Computed values

[r2SCAN+rVV10] RbNa2NpCl6 (R3): calculated band gap = 1.94 eV
[hybrid DFT (HSE06)] Cs2MnBr4Cl2 (I4/mmm): calculated band gap = 1.19 eV
[hybrid DFT (HSE06)] BaWO4 (I41/amd): calculated band gap = 6.09 eV
[hybrid DFT (HSE06)] In3AsP2 (Cc): calculated band gap = 1.07 eV
[hybrid DFT (HSE06)] KCmSe2 (R-3m): calculated band gap = 2.77 eV
[hybrid DFT (HSE06)] parageorgbokiite (Cu5O2(SeO3)2Cl2): calculated band gap = 2.98 eV
[hybrid DFT (HSE06)] CuNiF4 (Pc): calculated band gap = 4.44 eV
[hybrid DFT (HSE06)] NaYF4 (P4/mmm): calculated band gap = 9.21 eV
[hybrid DFT (HSE06)] K3H2I (P-3m1): calculated band gap = 4.52 eV
[hybrid DFT (HSE06)] C22H20N2O3 (P1): calculated band gap = 3.16 eV
[hybrid DFT (HSE06)] Y2NiF8 (C2/m): calculated band gap = 6.34 eV
[hybrid DFT (HSE06)] CrTa2O6 (P2_1/c): calculated band gap = 1.38 eV